Computed values

* amorphous InGaZnO4 (cooled at 3 K/ps), O atom (bonded to 2 In, 1 Ga and 1 Zn; 3.24 Å from the defect) at an O vacancy holding one H (charge +1; as H on metal; the missing O was bonded to 3 In; nearest metals In at 1.9 Å, In at 2.2 Å, In at 2.3 Å, Ga at 2.9 Å and Ga at 3.5 Å): r²SCAN (remark: such values missed their lab check; a learned potential made the glass; the sign means little, as η is near 1) ¹⁷O quadrupolar coupling constant C_Q -1.72 MHz, quadrupole asymmetry parameter η 0.90